Calculated properties

Task: estimate the LAK on r2SCAN geometries result for an O atom (bonded to 1 In, 1 Ga and 1 Zn; 3.14 Å from the defect) at interstitial H (charge -1; as H on metal; nearest metals Zn at 1.7 Å, In at 2.2 Å, In at 2.2 Å, Ga at 2.9 Å and In at 3.3 Å) in amorphous InGaZnO4 of low density (4.75 g/cm³) (remark: such values missed their lab check; a learned potential made the glass; usually not the lowest form at this charge; includes a lasting rearrangement of the glass).
Answer: quadrupole coupling C_Q of ¹⁷O 4.07 MHz